{"formula": "Al2CO", "sg": "I-42d", "xc": "hybrid DFT (HSE06)", "formation energy from the elements [eV per atom]": -1.31}